Computed values

| compound | space group | method | result |
|---|---|---|---|
| silver tin phosphide Ag3Sn5P6 | I-43m | DD-r2SCANH with spin-orbit coupling | energy by which the lowest direct gap exceeds the band gap with the DD-r2SCANH functional 0.03 eV |
| intermetallic Sc3Zr4Tc16Zn | P3m1 | r2SCAN | bulk elastic modulus 209 GPa |